shorted BaTiO3-based FeCAP (P4mm phase, (001) orientation) with Pt(001) electrodes, BaO-terminated, 25 cation planes thick, fcc Pt electrodes lattice-matched to the film, sharp monodomain model, cation planes numbered from the interface P points away from
functional: r²SCAN+rVV10
remark: not checked against measurements
Fermi-level density of states of cation layer 25: 0.019 per eV per cation